Computed values

Formula; Symmetry; Functional; Computed smallest direct gap [eV]; Computed band gap in the presence of spin-orbit coupling [eV]
Hg3TeS2; Cc; DFT-HSE06; 0.09; 0.00